We ran r²SCAN+U on Li15O20W4 [P-1] (remark: the magnetic order is undecided) and found that its net magnetization is 0.0 Bohr magnetons per atom.
We ran r²SCAN+rVV10 on CuAlP4 [P41] and found that its net magnetization is 0.0 Bohr magnetons per atom.
When ordered Mg0.5Hg0.5O [R-3m] is calculated with DFT (r2SCAN), the net magnetization is 0.0 Bohr magnetons per atom.
When Ba2Sc8Ir5Pd3 [I4/mmm] is calculated with DFT (PBEsol), the net magnetization is 0.0 Bohr magnetons per atom.
We ran DFT (r2SCAN) on Ag14FPt8 [P2/m] and found that its net magnetization is 0.0 Bohr magnetons per atom.
When MnNSc [P4/nmm] is calculated with DFT (r2SCAN), the net magnetization is 0.0 Bohr magnetons per atom.
When Hf5Sb3 [P6_3/mcm] is calculated with DFT (r2SCAN), the net magnetization is 0.0 Bohr magnetons per atom.
We ran DFT (r2SCAN) on CsS2Se3Ta3Te [Amm2] and found that its net magnetization is 0.0 Bohr magnetons per atom.
We ran DFT (r2SCAN) on Ga2O9Sn2Ti2 [Pbcn] and found that its net magnetization is 0.0 Bohr magnetons per atom.
We ran DFT (r2SCAN) on AlN6W3 [P6_3/mcm] and found that its net magnetization is 0.0 Bohr magnetons per atom.
We ran r²SCAN+U on K3Mo4O12 [R-3] and found that its net magnetization is 0.0 Bohr magnetons per atom.
When Cr2Cu3IrO6 [C2/m] is calculated with DFT (r2SCAN) (remark: the magnetic order is undecided), the net magnetization is 0.0 Bohr magnetons per atom.
When HgSn9Se18 [R3m] is calculated with r²SCAN+rVV10, the net magnetization is 0.0 Bohr magnetons per atom.
We ran DFT (r2SCAN) on Mg2Ti3N2 [P-3m1] and found that its net magnetization is 0.0 Bohr magnetons per atom.
When CaPt8Zn23 [P4/mmm] is calculated with DFT (PBEsol), the net magnetization is 0.0 Bohr magnetons per atom.
We ran r²SCAN+rVV10 on ordered GaGeSe0.5S0.5 [R3m] and found that its net magnetization is 0.0 Bohr magnetons per atom.